DFT results

CsFrTe in Pnma, #62
functional: r²SCAN+rVV10
volume: 49 Å³ per atom

lithium cyanamide in I4/mmm, #139
functional: HSE06
calculated band gap: 4.9 eV